Formula	Case	Method	Remark	Result
amorphous In-Ga oxide (In:Ga = 1:2)	Ga atom (neighbours O at 1.81, 1.82 and 1.91 Å; nearest metal Ga at 3.18 Å; 1.68 Å from the defect) with the most spin in its sphere at an O vacancy (charge +1; the missing O was bonded to 2 In and 1 Ga; nearest metals Ga at 1.7 Å, In at 2.0 Å, In at 2.3 Å, Ga at 3.4 Å and Ga at 3.4 Å)	LAK on r²SCAN geometries	not checked against measurements; a learned potential made the glass; the isotropic part lacks core polarization; this form is never the stable one in HSE06	Fermi contact term of the ⁶⁹Ga nucleus 1324 MHz; ⁶⁹Ga hyperfine tensor eigenvalue closest to zero 1262 MHz; ⁶⁹Ga hyperfine tensor eigenvalue of second-largest magnitude 1263 MHz; largest-magnitude principal value of the ⁶⁹Ga hyperfine tensor 1447 MHz
c-BN	point defect Mo_B	HSE	-	highest thermodynamically stable charge state 2 e; lower limit of the stable charge states -1 e
Mo(OH)* + H* → Mo* + H2O* on Mo(111)	-	rev-vdW-DF2	the saddle is only one stage's, and another may be higher; DFT didn't follow the whole path	breaking Mo-O bond distance at the TS 2.29 Å; oxygen-hydrogen distance in the activated complex (bond being formed) 1.26 Å; magnitude of the imaginary frequency at the transition state in the rigid-slab approximation 1426 cm⁻¹; transition-state net Bader charge of the adsorbate -0.35 e; zero-point energy correction to the forward activation energy -0.08 eV
wurtzite GaN	point defect Cr_Ga, charge +1, spin 1, about C3v symmetry, nucleus: Ga with 4 N at 1.94 to 1.96 Å, 6.07 Å from the atom with the most spin, mean of 6 alike	r²SCAN on HSE06 geometries	-	e²qQ/h for ⁶⁹Ga 4.41 MHz; atomic spin population (Voronoi partitioning) 0.000 electrons
pair of adjacent S vacancies in the same plane of a freestanding puckered SnS monolayer	-	r²SCAN+rVV10 + spin-orbit coupling	the same atoms are lower as another defect; one charge is never the lowest in HSE06 (negative U); such values missed their lab check	(0/+) defect level above the top of the valence band 0.50 eV; (0/+) defect level below the bottom of the conduction band 1.28 eV; (+1/0) charge transition level relative to the vacuum level -4.46 eV
aqueous equilibrium [WO3(OH)]⁻ + H3PO4 + H2O ⇌ [WO2(HPO4)(OH)(H2O)2]⁻	ligand, in any protonation state: phosphate	r²SCAN-D4/SMD//B3LYP-D4 with no outer waters	not checked against measurements, and ωB97M-V/SMD's mean absolute error on binding constants is 8.1 log units	log10(K_eq) at T = 25 °C 5.2
bare ruthenium(0001)	reaction RuO4 → RuO3* + O* at a full inhibitor layer of C6H6 (bound by C6H6 → C6H6*; 2.5 per nm²), 1.57 nm² cell	rev-vdW-DF2//r²SCAN+rVV10	not checked against measurements; includes a rearrangement of the surface; the inhibitors move aside, over an unknown barrier	final-state energy with products adsorbed, relative to reactants at infinite separation -4.11 eV
amorphous SiO2 film surface with an areal OH density of 4.1/nm²	reaction O-[C3H9Si]* + MoO2Cl2 → O-MoOCl2(O[C3H9Si])* at a full inhibitor layer of (diethylamino)trimethylsilane (bound by SiMe3(NEt2) + H* → SiC3H9* + C4H11N; 2.8 per nm²), 1.45 nm² cell, gas at 10 Pa	transition-state theory on HSE06-D3(BJ)//r²SCAN+rVV10	not checked against measurements; one patch of a glass that a learned potential made; the product can fall back, so it assumes a further step that takes 1 s; the slab has a lower form; with estimated vibrations	log₁₀ of the net reaction rate per surface site (s⁻¹) at 250 °C, side reactions ignored -12.0; log₁₀ of the net reaction rate per surface site (s⁻¹) at 400 °C, side reactions ignored -12.6; log₁₀ of the net reaction rate per surface site (s⁻¹) at 550 °C, side reactions ignored -12.9
isolated neutral Ir–Tl atom pair	lowest electronic state found, the interaction energy over the bare nuclei's repulsion	scalar-relativistic r²SCAN	not checked against measurements; lacks spin-orbit coupling, which matters here	Coulomb screening factor for atoms 1.2 Å apart 0.00199; Coulomb screening factor for atoms 1.3 Å apart 0.00140; Coulomb screening factor for atoms 1.4 Å apart 0.000969; Coulomb screening factor for atoms 1.5 Å apart 0.000663; Coulomb screening factor for atoms 1.6 Å apart 0.000445; Coulomb screening factor for atoms 1.8 Å apart 0.000181
a shorted capacitor of polar (Pca21) ZrO2 (001) between VO2-ended SrVO3(001) electrodes	8 cation planes thick, cubic perovskite SrVO3 strained to fit the film, abrupt single-domain model, polarization counted from cubic fluorite	r²SCAN+rVV10	not checked against measurements; the electrode is strained by up to 6.3%; an electrode reconstructed; sensitive to spin	out-of-plane internal field E_int in the film (positive if parallel to the polarization) 6.1 MV/cm
S diffusion in bulk fcc Cu	-	RPBE	the same calculation in r2SCAN missed its lab check	sum of migration energy and any defect formation energy 1.28 eV
(111) CaF2	ligand transfer F* + Al(CH3)3 → CH3* + AlF(CH3)2, which hands CH3 to a top Ca atom (originally bonded to 7 F), 1.52 nm² cell	RPBE//r²SCAN+rVV10	not checked against measurements; the ligand ends on another atom	net reaction energy including product desorption, relative to the separated reactants 1.16 eV
aqueous cleavage of the Si-N bond of Si(NH2)2-NH in the ring Si(NH2)2NH(SiH2NH) (a cluster model of silicon nitride) by HF with H3O⁺	3 further explicit waters, etchant at 1 mol/L, its parts already together, associative path	PBE0-D3(BJ)/SMD//B3LYP-D4	this method missed its lab check; ωB97M-V's Si-N barriers are far below those from measured etch rates	effective activation Gibbs energy at 25 °C (maximum rise above the lowest preceding minimum, reactants included) 16.4 kJ mol⁻¹; decadic logarithm of the Eyring–Polanyi rate per bond in s⁻¹ at 25 °C with the pre-formed etchant complex at 1 mol dm⁻³ 9.9
perovskite SrTiO3 with 3 Sn for Ti in 8 formula units	one quasi-random cell, stress-free, space group P1, pseudocubic axes a ≤ b ≤ c	DFT-LDA	not checked against measurements; functionals disagree on how polar it is; omits the quantum motion that keeps real SrTiO3 non-polar; includes local shifts around the defects	average polar shift of Ti in the a direction 0.022 Å; mean Ti polar displacement along the b axis 0.019 Å; average polar displacement of Ti along c 0.019 Å
hydroxylated monoclinic ZrO2(-111), with 4.5 bridging OH per nm²	reaction O-H* + HfCl4 → O-HfCl3* + HCl at a full inhibitor layer of trimethoxy(propyl)silane (bound by Si(nPr)(OMe)3 + H* → SiC5H13O2* + CH4O; 2.3 per nm²), 1.33 nm² cell, gas at 10 Pa	transition-state theory on optB88-vdW//r²SCAN+rVV10	not checked against measurements; other bonds change too; with estimated vibrations	log₁₀ of the net reaction rate per surface site (s⁻¹) at 150 °C, side reactions ignored -9.5; log₁₀ of the net reaction rate per surface site (s⁻¹) at 250 °C, side reactions ignored -7.9; log₁₀ of the net reaction rate per surface site (s⁻¹) at 350 °C, side reactions ignored -6.8
decomposition of surface-bound CO2 to surface-bound CO and oxygen adatom on Co(0001)	-	RPBE//rev-vdW-DF2	-	E_TS − E_IS, with the adsorbed reactant as initial state 0.81 eV; E_a,app (from the gas-phase reactant) 0.88 eV
clean TiN(100) surface	ordered monolayer of the phosphonic acid C6H7O3P (R-PO(OH)2 → RPO3H* + ½ H2, R = phenyl), 4.48 molecules per nm², 2 per cell	optB88-vdW on rev-vdW-DF2 geometries	this kind of calculation missed its lab check; such changes were mostly too negative; noisy by about 0.05 eV	work function change upon coating 0.12 eV
gaseous AlCl2(hfac)	name: dichloro(hexafluoroacetylacetonato)aluminium	binary-encounter-Bethe (BEB) theory on Hartree-Fock orbitals with an ωB97M-V threshold	not checked against measurements	electron collisional ionisation rate coefficient in a Maxwellian plasma with kT_e = 2 eV 1.8e-16 m³/s; electron collisional ionisation rate coefficient in a Maxwellian plasma with kT_e = 3 eV 2e-15 m³/s; electron collisional ionisation rate coefficient in a Maxwellian plasma with kT_e = 5 eV 1.7e-14 m³/s; electron collisional ionisation rate coefficient in a Maxwellian plasma with kT_e = 10 eV 1.1e-13 m³/s
transition-state structure for vapor-phase formation of Si(OH)(OSiH3)3 and CH3OC(CH3)O from CH3C(O)OH and Si(OCH3)(OSiH3)3	singlet path; second reactant: a molecular model of a methoxy group; surface modeled: silica	ωB97X-D3(BJ)	-	length of the breaking H–O bond 1.42 Å; Mayer bond order of the breaking H–O bond 0.32; length of the breaking C–O bond 2.10 Å; Mayer bond order of the breaking C–O bond 0.31; incipient H–O bond distance 1.06 Å; Mayer's bond order for the nascent hydrogen-oxygen bond 0.70
AlN(0001), with NH2 on three in four of the top Al atoms and NH3 on the rest, carrying the product of Ru(tmm)(CO)3 → Ru(tmm)(CO)2* + CO	reaction Ru(tmm)(CO)2* + H2 → Ru(tmm)(CO)(H2)* + CO, 1.00 nm² cell	HSE06-D3(BJ)//r²SCAN+rVV10	not checked against measurements; the adsorbed and transition states count from slightly different forms of the surface; the polar slab has an unscreened field; the precursor's own reaction is doubtful; the reference surface relaxed to a lower form	activation barrier relative to the adsorbed state 2.08 eV
an extra Mo atom in phosphosilicate glass with one P to eight Si	charge 0, mean over cells' lowest sites	PBEsol on r²SCAN geometries	not checked against measurements; the glass is a bond-switching model	solution energy referenced to bulk Mo 3.03 eV; formation energy with μ_Mo set to the energy of an isolated Mo atom -4.09 eV
amorphous InGaZnO4 quenched at 270 K/ps	Zn atom (bonded to 5 O; 3.52 Å from the defect) at an O vacancy (charge 0; the missing O was bonded to 2 In and 2 Zn; nearest metals In at 1.4 Å, Zn at 2.0 Å, Zn at 2.0 Å, Zn at 3.3 Å and Ga at 3.3 Å)	r²SCAN	such values missed their lab check; a learned potential made the glass; the structure isn't a minimum in HSE06; includes a lasting rearrangement of the glass	electric quadrupole interaction constant C_Q(⁶⁷Zn) -15.9 MHz; EFG asymmetry parameter η 0.70
CCCC* → CCC* + C* on the Al-terminated θ-CuAl2 (001) surface	-	harmonic transition-state theory on optB88-vdW//rev-vdW-DF2	the same calculation in rev-vdW-DF2 missed its lab check on barriers; the surface itself rearranges; a much lower path may exist	log10 of the reverse reaction rate per site in s⁻¹ at unit coverages and 300 °C 1.7
bare tungsten(110)	reaction Hf(OtBu)4 → Hf(OtBu)3* + OtBu* (Hf(OtBu)4 = tetrakis(tert-butoxo)hafnium) at a full inhibitor layer of butylphosphonic acid (bound by BuPO3H2 → PC4H10O3* + ½ H2; 5.4 per nm²), 1.48 nm² cell, gas at 10 Pa	transition-state theory on optB88-vdW//r²SCAN+rVV10	not checked against measurements; a structure isn't fully relaxed; a surface atom is drawn up, over an unknown barrier; from a constrained structure, not a true saddle; the top may be a constrained point on the way into the layer; with estimated vibrations	decadic logarithm of the rate coefficient in s⁻¹ for reaction out of the adsorbed state at 250 °C -79.3